Calculated properties

According to G₀W₀@r2SCAN (with r2SCAN's spin-orbit coupling added), P1 Sb1 Sn1 Zn1 [Cc, #9] has a calculated G0W0+SOC direct band gap of 0.83 eV and a calculated G0W0+SOC direct–fundamental gap difference of 0.00 eV.

According to G₀W₀@r2SCAN (with r2SCAN's spin-orbit coupling added), HgBeS2 [I-42d] has a calculated G0W0+SOC direct band gap of 2.78 eV and a calculated G0W0+SOC direct–fundamental gap difference of 0.00 eV.

At the G₀W₀@r2SCAN (with r2SCAN's spin-orbit coupling added) level, In1 S6 Sc3 [R3, #146] shows a calculated G0W0+SOC direct band gap of 3.13 eV and a calculated G0W0+SOC direct–fundamental gap difference of 0.39 eV.

At the G₀W₀@r2SCAN (with r2SCAN's spin-orbit coupling added) level, Be1 Hg4 Te5 [I-4, #82] shows a calculated G0W0+SOC direct band gap of 0.41 eV and a calculated G0W0+SOC direct–fundamental gap difference of 0.00 eV.

According to G₀W₀@r2SCAN (with r2SCAN's spin-orbit coupling added), Br1 Cl1 Tl1 [Fmm2, #42] has a calculated G0W0+SOC direct band gap of 4.42 eV and a calculated G0W0+SOC direct–fundamental gap difference of 0.65 eV.

According to G₀W₀@r2SCAN (with r2SCAN's spin-orbit coupling added), In1 S3 Sc1 [Cmc2_1, #36] has a calculated G0W0+SOC direct band gap of 3.28 eV and a calculated G0W0+SOC direct–fundamental gap difference of 0.11 eV.

According to G₀W₀@r2SCAN (with r2SCAN's spin-orbit coupling added), O7 Sn2 Sr3 [Cmcm, #63] has a calculated G0W0+SOC direct band gap of 4.98 eV and a calculated G0W0+SOC direct–fundamental gap difference of 0.16 eV.

At the G₀W₀@r2SCAN (with r2SCAN's spin-orbit coupling added) level, ordered Mg0.75Cd0.25Se [Pm-3m, #221] shows a calculated G0W0+SOC direct band gap of 1.57 eV and a calculated G0W0+SOC direct–fundamental gap difference of 0.57 eV.

According to G₀W₀@r2SCAN, aluminum sulfide [R-3c, #167] has a calculated G0W0+SOC direct band gap of 4.19 eV and a calculated G0W0+SOC direct–fundamental gap difference of 0.32 eV.

At the G₀W₀@r2SCAN (with r2SCAN's spin-orbit coupling added) level, NaInBr4 [P212121] shows a calculated G0W0+SOC direct band gap of 5.10 eV and a calculated G0W0+SOC direct–fundamental gap difference of 0.00 eV.

According to G₀W₀@r2SCAN (with r2SCAN's spin-orbit coupling added), orthorhombic lanthanum indate [Pnma, #62] has a calculated G0W0+SOC direct band gap of 4.70 eV and a calculated G0W0+SOC direct–fundamental gap difference of 0.00 eV.

At the G₀W₀@r2SCAN (with r2SCAN's spin-orbit coupling added) level, Ca3 Mg1 Te4 [P4/mmm, #123] shows a calculated G0W0+SOC direct band gap of 2.71 eV and a calculated G0W0+SOC direct–fundamental gap difference of 0.18 eV.